First-principles data

Crystal, Space group, measured, Functional, Remark, Result
cubic zirconium monosilicide, Pm-3m, ZrSi (phase not stated): density 5.56 g/cm³ (X-ray), r2SCAN, -, density 5.448 g/cc; mean nearest-neighbour distance 2.869 angstrom; a-axis length 3.313 angstrom; minimum Zr–neighbor distance d_min 2.869 angstrom
orthorhombic NbTaMo4, Cmm2, -, PBEsol, without LO-TO splitting, highest Γ-point phonon frequency 259 cm-1